Computed values

LDA predicts that PtAg3Zn4 (P4/mmm) has an electronic DOS in a window of about ±0.2 eV centered on the Fermi energy of 0.289 states/eV per atom.
PET-OMat-S (machine-learned potential) gives Ca2RhAl3(10-10) (P6_3/mmc) (4.8 Å film) an E_surf of 0.80 J m-2.
r²SCAN gives the (100) surface of Pb4STe3 (C2/m) (21.8 Å film) an ionization potential (IP) of 5.25 eV.
PBEsol gives PtNi2Al3 (P4/mmm) an electronic DOS in a window of about ±0.4 eV centered on the Fermi energy of 0.403 states/eV per atom.
r²SCAN gives ordered Cs0.6Rb0.4I(100) (C2/m) (7.6 Å film) an E_surf of 0.24 J m-2.
PBEsol predicts that CeRuSiH(100) (P4/nmm) (8.3 Å film) has a vertical distance between the film's topmost and bottommost nuclei of 6.187 angstrom and a shortest interatomic distance d_min of 2.307 angstrom.
r²SCAN predicts that W on the Nb site (7-fold site) in Nb5Te4 (I4/m) (1 in 15) has an electronic DOS in a window of about ±0.4 eV centered on the Fermi energy of 0.589 states/eV per atom.
HSE12 predicts that the (100) surface of Nb6WPd (I4/mmm) (9.2 Å film) has an electronic DOS in a window of about ±0.2 eV centered on the Fermi energy of 0.768 states/eV per atom.
PET-OMAD-S (machine-learned potential) predicts that Na2CuCaYS4 (P-42m) has a mean atomic volume of 24.6 Å^3/atom.
HSE06 gives Mn substituting for Si in Pt3Si (C2/m) (1 in 8) an electronic DOS in a window of about ±0.4 eV centered on the Fermi energy of 0.299 states/eV per atom, a spin polarization around the Fermi energy of -0.28 %, a total spin moment per cell of 5.032 μB and a maximum local spin moment of 4.339 μB.
r²SCAN predicts that RhCo2Al3 (P4/mmm) has a mean atomic volume of 12.0 Å^3/atom.
PBEsol predicts that a neutral Na vacancy in K3NaZn2Sn2 (Pm) (32-atom cell) (remark: doubtful) has a total spin moment per cell of 0.498 μB and a maximum local spin moment of 0.033 μB.
SevenNet-l3i5 (machine-learned potential) predicts that EuAgSeF (P4/nmm) has an enthalpy of formation of -2.00 eV per atom.
r²SCAN predicts that Y2Re3NiSi4 (P-4m2) has an a-axis lattice constant of 4.021 angstrom, a length of lattice vector c of 10.21 angstrom, a mass per unit volume of 9.127 g/cm³, an average nearest-neighbor distance of 2.545 angstrom and a Re–neighbour distance averaged over the 4 closest atoms of 2.420 angstrom.
r²SCAN gives a neutral Sr-on-Bi antisite defect in SrAuBiSe3 (P2_1/m) (24-atom cell, from the pure elements) a defect formation energy of -3.09 eV.
r²SCAN predicts that Ga on the Zn site (next to 2 S and 2 Se) in Cd2Zn3S2Se3 (Imm2) (1 in 9) has an a-axis lattice constant of 4.080 angstrom, a unit-cell parameter b of 4.054 angstrom, a length of lattice vector c of 29.00 angstrom, an average distance from the dopant site to its 4 nearest neighbors of 2.517 angstrom and a volume change per atom of 1.405 %.
PBEsol gives NbMoN(100) (P4/nmm) (10.8 Å film) a work function Φ of 3.88 eV.
PBEsol gives a neutral Pt-on-Cu antisite defect (site 1 of 3) in PtPd4Cu3 (Pmma) (32-atom cell, from the pure elements) a defect formation energy of 0.08 eV.
r²SCAN gives Rb2NiSb2(100) (Cmcm) (14.7 Å film) an electron affinity of 2.32 eV.
r²SCAN+rVV10 gives a two-dimensional structure of Ca2HgI4 (R-3m) (2 layers) a theoretical minimum vertical band gap of 3.552 eV.
HSE06 gives N substituting for O (next to 1 W) in Ba2WMoO8 (I-4) (1 in 16) a theoretical widest DOS gap near the Fermi level EF of 2.516 eV, a theoretical energy gap between occupied and unoccupied states of 2.169 eV, a total spin moment per cell of 1 μB and a maximum local spin moment of 0.625 μB.
MVS predicts that a neutral S-on-Se antisite defect (site 1 of 2) in Cd4SSe2Te (R3m) (32-atom cell) has a theoretical widest DOS gap near the Fermi level EF of 1.162 eV and a theoretical energy gap between occupied and unoccupied states of 1.162 eV.
LDA predicts that the (10-10) surface of RhZn2Al6 (P-62m) (12.3 Å film) has an electronic DOS in a window of about ±0.2 eV centered on the Fermi energy of 0.357 states/eV per atom.
r²SCAN predicts that Cu on the Ni site in TiRuNiAl (F-43m) (1 in 8) has an electronic DOS in a window of about ±0.4 eV centered on the Fermi energy of 0.636 states/eV per atom.
vdW-DF-cx predicts that C substituting for B in W2FeB2 (P4/mbm) (1 in 12) has an electronic DOS in a window of about ±0.4 eV centered on the Fermi energy of 0.537 states/eV per atom, a spin polarization around the Fermi energy of -29.53 %, a total spin moment per cell of 9.595 μB and a maximum local spin moment of 1.574 μB.
r²SCAN predicts that a neutral Ti-on-Ir antisite defect in Ti3Ir2Ga3 (P-62m) (24-atom cell) has an average nearest-neighbor outward relaxation at the defect site of 0.008 angstrom and a maximum atomic displacement in the host lattice of 0.048 angstrom.
HSE06 gives Na2HOBr(010) (P2_1/m) (3.7 Å film) a vertical distance between the film's topmost and bottommost nuclei of 3.310 angstrom and a shortest interatomic distance d_min of 0.956 angstrom.
r²SCAN gives Zr2C (R-3m) an a-axis lattice constant of 3.339 angstrom, a length of lattice vector c of 16.16 angstrom, a mass per unit volume of 6.209 g/cm³, an average nearest-neighbor distance of 2.299 angstrom and a shortest interatomic distance d_min of 2.299 angstrom.
r²SCAN+rVV10 predicts that Nb10SeO3 (Amm2) (remark: doubtful: it includes the strain energy of another functional's geometry) has a ΔE_mix vs. I4/mmm Nb5O2 and I4/mmm Nb5Se2 of 57.15 meV atom⁻¹.
r²SCAN predicts that a neutral Pd vacancy defect (7-fold site) in Pd3Te4 (C2/m) (28-atom cell) has an electronic DOS in a window of about ±0.4 eV centered on the Fermi energy of 0.515 states/eV per atom.
r²SCAN predicts that IrCoSi (P4/nmm) has an a-axis lattice constant of 3.537 angstrom and a length of lattice vector c of 5.833 angstrom.
PBEsol gives a neutral Ta vacancy defect (site 1 of 3) in Ta3W3C2N4 (P3m1) (48-atom cell, from the pure elements) a defect formation energy of 3.21 eV.